Calculated properties

HISS gives interstitial hydrogen near the interfaces of SiO2 with the two polar faces of GaN (1.8 Å deep in amorphous SiO2, from the Ga-face GaN(0001) interface (no. 1), bonded to 1 O (charge +1) or 1 Si (charge -1), EF at the GaN valence-band edge, referred to H2 molecules) (remark: one site in one model; its depth differs with its charge; not checked against measurements) a formation energy of the defect with charge q = +1 of -2.39 eV.
RPBE//rev-vdW-DF2 predicts that SiH2CH3 adsorbed on Ru/Si-terminated CsCl-type RuSi(110) precovered with 14.4 Si per nm² (lateral cell area: 0.97 nm²) (remark: the same calculation in rev-vdW-DF2 missed its lab check on clean surfaces; the surface itself rearranges) has an E_form (ref. CH4(g), SiH4(g), H2(g)) of 0.32 eV and a change in adsorbate binding energy from the clean surface (positive = weakened, negative = strengthened) of 0.75 eV.
HISS predicts that interstitial H near the interface of HfO2 on Ge(001) (0.4 Å into the Ge from interface 2, the lower (001) face of Ge against HfO2, bonded to 1 O at charge +1, bonded to 1 O at charge -1, Fermi level at the VBM of Ge, against H2 molecules) (remark: one site in one model; includes a wider rearrangement of the stack; the H stays a proton, with its electrons on the stack's own atoms; its depth differs with its charge; not checked against measurements) has a formation energy of the defect with charge q = -1 of 1.13 eV.
optB88-vdW//rev-vdW-DF2 gives atomic C on Al–Co-terminated CoAl(110) in the presence of 14.3 adsorbed Al per nm² (lateral cell area: 0.91 nm²) (remark: the same calculation in rev-vdW-DF2 missed its lab check on clean surfaces; the surface itself rearranges) an E_f (vs. CH4(g), H2(g)) of 1.33 eV and a change in adsorbate binding energy from the clean surface (positive = weakened, negative = strengthened) of -0.19 eV.
HISS gives missing O atom near the interface of amorphous La2O3 with amorphous SiO2 (1.8 Å into a-La2O3 from interface 1, 4 La neighbors, EF = E_VBM(a-La2O3), O2 molecule reference) (remark: one site in one model; the defect moves or rebonds away from this site; not converged with the cell's size; a lower structure may be missing; not checked against measurements) a formation energy of the defect with charge q = +2 of -3.09 eV.
HISS predicts that an extra carbon atom in an interstitial position near the Al2O3/SiC(0001) boundary (4H polytype) (2.8 Å into the amorphous Al2O3 from interface 1, the Si face, (0001), of 4H-SiC against Al2O3, bonded to 1 Al + 2 O at charge +2, bonded to 2 Al + 1 H + 1 O at charge -2, Fermi level at the VBM of 4H-SiC, against graphite) (remark: one site in one model; not checked against measurements) has a formation energy of the defect with charge q = +1 of 2.70 eV.
optB88-vdW//rev-vdW-DF2 gives AlHCp adsorbed on Al-terminated NiAl(100) (remark: the same calculation in rev-vdW-DF2 missed its lab check; an adsorbate's ring lies on the surface, and has nearly left its metal) a formation energy relative to Al(s), CH4(g) and H2(g) of 3.41 eV.
HISS gives C interstitial (C_i) near the interface, nitrided SiO2 on 4H-SiC polar faces (2.2 Å into the amorphous SiO2 from interface 2, the C face, (000-1), of 4H-SiC against nitrided SiO2, bonded to 1 O + 1 Si at charge +2, bonded to 1 O + 2 Si at charge -2, Fermi level at the VBM of 4H-SiC, against graphite) (remark: one site in one model; includes a wider rearrangement of the stack; its rebonding leaves an atom further out short of a bond; the defect moves or rebonds away from this site; not converged with the cell's size; not checked against measurements) a formation energy of the defect with charge q = -1 of 8.01 eV and a formation energy of the defect with charge q = -2 of 11.63 eV.
DFT (r2SCAN) gives interstitial H near the interface of nitrided SiO2 on Si0.75Ge0.25(110) strained to Si (5.1 Å into the amorphous SiO2 from interface 2, bonded to 1 O at charge +1, bonded to 1 Si at charge -1, Fermi level at the VBM of Si0.75Ge0.25, against H2 molecules) (remark: one site in one model; not checked against measurements) a formation energy of the defect with charge q = 0 of 2.26 eV.
optB88-vdW//rev-vdW-DF2 predicts that HfH(NH2)Cl2 adsorbed on Hf/N-terminated HfN(100) (remark: the same calculation in rev-vdW-DF2 missed its lab check) has a formation energy ΔEf with respect to solid hafnium and gaseous HCl, NH3 and H2 of -7.71 eV.
RPBE//rev-vdW-DF2 predicts that SiH3 on MnP-type RhSi(011) (axes b < a < c), Si termination, precovered with 15.2 Si per nm² (lateral cell area: 1.58 nm²) (remark: the same calculation in rev-vdW-DF2 missed its lab check on clean surfaces) has an E_f (vs. SiH4(g), H2(g)) of -0.47 eV.
DFT (r2SCAN) predicts that interstitial O near the interface of HfO2/SiO2 on Si(001) (0.8 Å into the Si from interface 1, the upper (001) face of Si against SiO2, bonded to 2 Si at charge 0, bonded to 2 Si at charge -2, Fermi level at the VBM of Si, against O2 molecules) (remark: one site in one model; the defect moves or rebonds away from this site; not converged with the cell's size; its depth differs with its charge; not checked against measurements) has a formation energy of the defect with charge q = -2 of -2.55 eV.
optB88-vdW//rev-vdW-DF2 gives CHCHCHCHCH adsorbed on Al-terminated Ni2Al3(10-11) (remark: the same calculation in rev-vdW-DF2 missed its lab check) an E_f (vs. CH4(g), H2(g)) of 4.35 eV.
hybrid DFT (HSE06) gives interstitial H in amorphous In-Ga-Sn oxide (In:Ga:Sn = 4:1:1) (mean over sites, Fermi level at the conduction band minimum, against ½H2) (remark: a learned potential made the glass; not checked against measurements) a formation energy at charge +1 of -1.23 eV and a formation energy in charge state -1 (hydride configurations only for charge -1) of 1.54 eV.
HISS predicts that interstitial O near the interface of amorphous Al2O3 on amorphous SiO2 (2.7 Å into the amorphous Al2O3 from interface 1, bonded to 1 Al + 1 Si at charge 0, bonded to 3 Al at charge -2, Fermi level at the VBM of amorphous Al2O3, against O2 molecules) (remark: one site in one model; includes a wider rearrangement of the stack; not converged with the cell's size; not checked against measurements) has a formation energy of the defect with charge q = -2 of 5.04 eV.
r2SCAN+rVV10//rev-vdW-DF2 gives atomic H adsorbed on Al-terminated θ-CuAl2(001) precovered with 2.2 dmap per nm² (1.83 nm² cell, dmap: 1-dimethylamino-2-propoxide) (remark: the same calculation in rev-vdW-DF2 missed its lab check on clean surfaces; the surface itself rearranges) a ΔE_form, H2(g) reference of -0.30 eV.
rev-vdW-DF2 predicts that SiH2N(C(CH3)(NCH3))(CH3) at the Co/Si-terminated CoSi2(110) surface (remark: this method missed its lab check) has a formation energy referenced to gas-phase CH4, NH3, SiH4 and H2 of 2.08 eV.
optB88-vdW//rev-vdW-DF2 gives the cyclic surface species cyclo[CCHCHCHCHCH] on the mixed aluminum/ruthenium-terminated RuAl(110) face (remark: the same calculation in rev-vdW-DF2 missed its lab check) an E_f (vs. CH4(g), H2(g)) of 5.71 eV.
HISS gives near-interface Zn_Al in an a-Al2O3/a-InGa3Zn2O8 stack (5.2 Å into the amorphous Al2O3 from interface 1, at a site bonded to 6 O, Fermi level at the VBM of amorphous InGa3Zn2O8, against hcp Zn and fcc Al) (remark: one site in one model; a hybrid's energy for a metal is a doubtful reference; not checked against measurements) a formation energy of the defect with charge q = 0 of 6.59 eV and a formation energy of the defect with charge q = -1 of 8.49 eV.
rev-vdW-DF2 predicts that HCO adsorbed on Rh(211) precovered with 1.7 hfac per nm² (1.78 nm² cell, hfac: hexafluoroacetylacetonate) (remark: this method missed its lab check on clean surfaces; the layer has a lower arrangement that the search missed; the search may have missed a lower arrangement of the layer) has an E_form (ref. CH4(g), H2O(g), H2(g)) of 0.95 eV.
HSE06 (relaxed in HSE06) predicts that interstitial fluorine in amorphous indium gallium zinc oxide (In:Ga:Zn = 1:1:2) (site where it relaxes to a fluoride ion in the -1 charge state, F coordinated to Ga (1.91 Å) and In (2.22 Å), Fermi level at the CBM, relative to ½F2) (remark: a learned potential made the glass; not checked against measurements; one site in one model; includes a lasting rearrangement of the glass) has a formation energy at charge -1 of -3.27 eV.
RPBE//rev-vdW-DF2 gives SiH2Cl(ads) on NbSi2(10-12) with Si termination and a precoverage of 13.7 Si/nm² (lateral cell area: 1.53 nm²) (remark: the same calculation in rev-vdW-DF2 missed its lab check on clean surfaces; the surface itself rearranges; the layer has a lower arrangement that the search missed) an E_form (ref. SiH4(g), HCl(g), H2(g)) of -1.14 eV and a change in adsorbate binding energy from the clean surface (positive = weakened, negative = strengthened) of -0.12 eV.
hybrid DFT (HSE06) gives interstitial O near the interface of amorphous SiO2 on amorphous InGaZnO4 (model 2) (4.0 Å into the amorphous InGaZnO4 from interface 2, bonded to 2 In + 1 Zn at charge +1, bonded to 2 In + 1 Zn at charge -2, Fermi level at the VBM of amorphous InGaZnO4, against O2 molecules) (remark: one site in one model; the defect moves or rebonds away from this site; not checked against measurements) a formation energy of the defect with charge q = +1 of -0.68 eV and a formation energy of the defect with charge q = 0 of 0.51 eV.
RPBE//rev-vdW-DF2 predicts that Zr(cyclo[CCHCHCHCH])Cl3 adsorbed on Si-terminated ZrSi2(021) (axes c < a < b) (remark: the same calculation in rev-vdW-DF2 missed its lab check) has a formation energy ΔEf with respect to solid zirconium and gaseous CH4, HCl and H2 of 1.58 eV.
r2SCAN+rVV10//rev-vdW-DF2 gives CH2OH on the Ru(10-15) surface at a p-cymene precoverage of 0.6 molecules nm⁻² (1.69 nm² cell, cymene: p-cymene) (remark: the same calculation in rev-vdW-DF2 missed its lab check on clean surfaces; the search may have missed a lower arrangement of the layer) an E_form (ref. CH4(g), H2O(g), H2(g)) of 0.32 eV.
hybrid DFT (HSE06) gives V_As near the HfO2/GaAs(001) interface (Ga-terminated GaAs) (4.7 Å into the GaAs from interface 1, the upper cation-terminated (001) face of GaAs against HfO2, at a site bonded to 4 Ga, Fermi level at the VBM of GaAs, against grey As) (remark: one site in one model; the defect moves or rebonds away from this site; not checked against measurements) a formation energy of the defect with charge q = -3 of 6.42 eV.
DFT (r2SCAN) gives interstitial O near the interface of monoclinic HfO2(001) on amorphous SiO2 (0.3 Å into the monoclinic HfO2 from interface 2, bonded to 2 Si at charge +2, bonded to 2 Si at charge -2, Fermi level at the VBM of monoclinic HfO2, against O2 molecules) (remark: one site in one model; the defect moves or rebonds away from this site; its depth differs with its charge; not checked against measurements) a formation energy of the defect with charge q = +1 of 0.09 eV.
DFT (r2SCAN) gives an O vacancy near the interface of Al2O3 on As-terminated In0.5Ga0.5As(001) (3.6 Å into the amorphous Al2O3 from interface 2, the lower As-terminated (001) face of In0.5Ga0.5As against Al2O3, at a site bonded to 3 Al, Fermi level at the VBM of In0.5Ga0.5As, against O2 molecules) (remark: one site in one model; includes a wider rearrangement of the stack; not converged with the cell's size; not checked against measurements) a formation energy of the defect with charge q = 0 of 6.72 eV.
r2SCAN+rVV10//rev-vdW-DF2 gives the SiHCl adsorbate on a Si/Ti-terminated (131) slab of C54-type TiSi2 (bulk axes a < b < c) (remark: the same calculation in rev-vdW-DF2 missed its lab check) an E_form (ref. SiH4(g), HCl(g), H2(g)) of -2.53 eV.
RPBE//rev-vdW-DF2 gives CFO adsorbed on Pt(111) (remark: the same calculation in rev-vdW-DF2 missed its lab check) a formation energy referenced to gas-phase H2O, CH4, HF and H2 of 2.38 eV.
r2SCAN+rVV10//rev-vdW-DF2 predicts that SiH3 adsorbed on Si-terminated NiSi2(111) precovered with 13.0 Ni per nm² (lateral cell area: 1.15 nm²) (remark: the same calculation in rev-vdW-DF2 missed its lab check on clean surfaces) has an E_f (vs. SiH4(g), H2(g)) of -2.27 eV and a change in adsorbate binding energy from the clean surface (positive = weakened, negative = strengthened) of -1.51 eV.
rev-vdW-DF2 gives CHCHCCCHCHC on Ir(100) (remark: this method missed its lab check) an E_f (vs. CH4(g), H2(g)) of 5.76 eV.